Computed values

tetragonal YZr2N3 [I4/mmm, No. 139]; LAK; theoretical band gap 0.00 eV
K4Sn4As2SbP [Cm]; LDA; theoretical band gap 0.34 eV
orthorhombic YAlC [Cmcm, No. 63]; HISS; theoretical band gap 0.00 eV
orthorhombic Ru3In2B2 [Cmmm, No. 65]; optB88-vdW; theoretical band gap 0.00 eV
joséite-B (Bi4Te2S); r2SCAN0; theoretical band gap 0.00 eV
monoclinic BaTeCl6 [C2, No. 5]; AM05; theoretical band gap 2.05 eV
tetragonal SrCu4Sn2 [I4/mcm, No. 140], biaxial ε∥ = -1.2%, (001) plane; HSE12s; theoretical band gap 0.00 eV
monoclinic Mo5Co [C2/m, No. 12]; r2SCAN; theoretical band gap 0.00 eV
monoclinic FrNa2LiCu2P2 [C2/m, No. 12], at 4 GPa; HSE06; theoretical band gap 0.98 eV
tetragonal RbAuF4 [P4/mmm, No. 123], constrained to the CsAuF4 lattice; PBEsol; theoretical band gap 0.00 eV
orthorhombic Ba3SiAlSn2 [Imm2, No. 44], constrained to the Ba3GaAlSn2 lattice; r2SCAN+D3(BJ)-ATM+SOC; theoretical band gap 0.00 eV
trigonal RbLiMoO4 [P31c, No. 159], biaxial ε∥ = +0.5%, (0001) plane; HSE06; theoretical band gap 6.20 eV